Crystal, Space group, Case, Method, Result
In₆AlPSb₆, P1, "lead substitutional on indium (PbIn) (site 3 of 3), 1/12 substitution", optB88-vdW, calculated ε(lowest unoccupied) − ε(highest occupied) 0.000 eV
Au₂Zn₂Al, P2/c, -, PBEsol+D3(BJ), density of states N(E) averaged over approximately EF ± 0.4 eV 0.282 states/eV per atom
TaTi₂Sn₂Se₁₀, P3m1, -, HSE06+D3(BJ), density of states N(E) averaged over approximately EF ± 0.4 eV 0.196 states/eV per atom
BeZn₃SeTe₃, Cm, "(0 1 0) slab, 4.1 Å thick layer", DFT-HSE06, surface energy σ 0.2 J m-2